intermetallic ScNb2Rh9 [P4/mmm] by PBEsol => density of electronic states g(E) within roughly 0.4 eV on either side of the Fermi level 0.799 states/eV per atom, modulus of rigidity (Hill average) 144.0 GPa, Young's modulus E in the Hill approximation 363.1 GPa, single-crystal elastic constant C11 394.2 GPa, single-crystal elastic constant C12 182.8 GPa, single-crystal elastic constant C13 185.1 GPa
In3NSb2 [I-4m2], neutral indium vacancy defect (next to 4 Sb), 30-atom simulation cell by HSE06 => density of electronic states g(E) within roughly 0.4 eV on either side of the Fermi level 0.176 states/eV per atom